Computed values

| crystal | symmetry | theory | volume [Å³ per atom] |
|---|---|---|---|
| PbCdTe2 | R3m | PET-OMat-S (machine-learned potential) | 41.8 |
| orthorhombic tungsten rhenium oxide WRe<sub>3</sub>O<sub>12</sub> | Pmm2 | rev-vdW-DF2 | 12.5 |